monoclinic Mn1 S4 Sn1 (#10)
functional: r²SCAN+rVV10 shifted to the HSE06 gap
calculated onset above band gap: 0.50 eV
onset of direct absorption at 10 per μm: 1.68 eV
direct absorption at 589 nm: 26 per μm
efficiency of an ideal solar cell 0.5 μm thick by direct absorption: 19.4 %

orthorhombic Bi1 In14 Sb1 (#38)
functional: r²SCAN
electrons per atom (filled shells, Bi 6p): 3.0
band centre from the Fermi level (filled shells, Bi 6p): -2.80 eV
electrons per atom (filled shells, Sb 5s): 1.7
band centre from the Fermi level (filled shells, Sb 5s): -8.83 eV
electrons per atom (filled shells, Sb 5p): 3.2
band centre from the Fermi level (filled shells, Sb 5p): -2.82 eV

orthorhombic Ba2 In1 Se5 Tb1 (#36)
functional: r²SCAN+rVV10
remark: 4f levels left out
energy above hull: 0.0 meV/atom
density: 5.85 g/cm³

Y2Ir3CuSi4 (P-4m2)
functional: r²SCAN
states at Fermi level with spin-orbit coupling: 0.46 per eV per atom
cohesive energy with spin-orbit coupling: 5.95 eV/atom

BaCo8P4 (I4/m)
functional: r²SCAN
energy of formation: -0.5 eV/atom

tetragonal La2 Pd4 Sn1 Zn3 (#115)
functional: r²SCAN
mean Bader charge (La): 1.62 e
mean Bader charge (Pd): -0.93 e
mean Bader charge (Zn): 0.12 e
mean Bader charge (Sn): 0.10 e

orthorhombic O2 Zn1 Zr4 (#63)
functional: r²SCAN
unscreened plasma energy of free electrons: 2.96 eV
least unscreened plasma energy over polarisations: 2.49 eV
lowest plasmon: 15.08 eV
plasmonic quality −ε1/ε2 at 633 nm: 0.00
sunlight absorbed by an opaque piece: 43 %
daylight through a 10 nm film: 25 %

orthorhombic YBCO6.5 (Ba₄Y₂Cu₆O₁₃) (#69)
functional: r²SCAN
net moment: 0.0 μB/atom

monoclinic Bi1 Sn1 (#12)
functional: r²SCAN+rVV10
interband ε2 (3 eV): 5.2
interband ε2 (5 eV): 4.0

hexagonal In1 Pt2 Sb1 (#187)
functional: r²SCAN
interband ε2 (0.5 eV): 2.9
interband ε2 (0.75 eV): 11
interband ε2 (1 eV): 20
interband ε2 (1.25 eV): 25
interband ε2 (1.5 eV): 22
interband ε2 (2 eV): 13

rhombohedral Mg1 Sr3 Zn8 (#160)
functional: r²SCAN
colour CIELAB (L*): 89
colour CIELAB (a*): 0.00
colour CIELAB (b*): 0.00
colour CIELAB (C*): 0.00

orthorhombic Au3 Ba2 Cu1 (#69)
functional: r²SCAN
plasma frequency: 3.75 eV
rms Fermi velocity: 6.99 ×10⁵ m/s
resistivity times mean free path: 25.6 ×10⁻¹⁶ Ω m²
lowest plasma frequency: 3.09 eV
highest plasma frequency: 4.14 eV
resistivity times mean free path along best axis: 21.5 ×10⁻¹⁶ Ω m²

monoclinic Bi1 O6 Ra2 Ta1 (#12)
functional: r²SCAN
mean electron mass: 0.77 m_e

monoclinic C₄H₉NO (#14)
functional: r²SCAN+rVV10
electrons per atom (filled shells, N 2p): 4.1
band centre from the valence band top (filled shells, N 2p): -4.65 eV

tetragonal Cl5 Mn1 Rb1 Tl2 (#140)
functional: r²SCAN+U+rVV10
sizes of spin moments (with spin-orbit coupling, Mn): 4.31 μB

monoclinic Ni1 O8 Ru2 Sr1 (#12)
functional: r²SCAN+U
volume: 15 Å³/atom

C14H9IN2 (P-1)
functional: r²SCAN+rVV10
electrons per atom (filled shells, I 5p): 4.9
band centre from the valence band top (filled shells, I 5p): -1.61 eV

orthorhombic Pt1 Y1 Zn1 (#62)
functional: r²SCAN
elastic constant (C11): 155 GPa
elastic constant (C12): 103 GPa
elastic constant (C13): 70.8 GPa
elastic constant (C22): 143 GPa
elastic constant (C23): 113 GPa
elastic constant (C33): 155 GPa

LaCrF6 (R-3m)
functional: r²SCAN+U
mean Bader basin volume (La): 17.5 Å³
mean Bader basin volume (Cr): 7.4 Å³
mean Bader basin volume (F): 12.1 Å³

triclinic C₄H₁₂N₂O₈P₂Zn₂ (#2)
functional: r²SCAN+rVV10 shifted to the HSE06 gap
refractive index at long wavelengths: 1.62
electronic permittivity: 2.64
refractive index at 589 nm: 1.64
birefringence at long wavelengths: 0.018
birefringence at 589 nm: 0.019
Abbe number: 75

orthorhombic scandium(III) tellurite (Sc₂(TeO₃)₃) (#62)
functional: r²SCAN shifted to the HSE06 gap
refractive index at long wavelengths: 2.12
electronic permittivity: 4.48
refractive index at 589 nm: 2.18
birefringence at long wavelengths: 0.100
birefringence at 589 nm: 0.110
Abbe number: 25

orthorhombic Ba6 Cu9 O20 Y3 (#47)
functional: r²SCAN
volume: 14 Å³/atom

monoclinic Ba1 Cu1 P2 (#10)
functional: r²SCAN
calculated band gap: 0.0 eV

monoclinic Ba2 In3 Zn1 (#8)
functional: r²SCAN
permittivity at 633 nm (ε1): 2.6
permittivity at 633 nm (ε2): 24